DFT results

| Crystal | Symmetry | Functional | Result |
|---|---|---|---|
| Li2MgSiO4 | Pmn2_1 | r²SCAN | density 2.68 g/cm³; energy above competing phases -21 meV/atom; cohesive energy 5.43 eV/atom |
| Mg2HfTiO6 | R3 | DD-r2SCANH with spin-orbit coupling | computed band gap 6.6 eV |
| CdMoBr6 | C2 | r2SCAN+rVV10 | energy of formation -0.8 eV per atom |
| Tl2CdF4 | C2/m | r²SCAN | density 7.34 g/cm³; cohesive energy 3.37 eV/atom |
| Zr2Ir6B | Fm-3m | r²SCAN | net moment 0.0 μB per atom |
| K3In2Br5 | I4/mmm | HSE06 | computed band gap 2.3 eV |
| double perovskite Cs2AgAsBr6 | - | r²SCAN | density 4.68 g/cm³; energy above competing phases 4 meV/atom; cohesive energy 2.67 eV/atom |
| Ca3Mn2Ni7 | R3m | r²SCAN | energy of formation -0.1 eV per atom |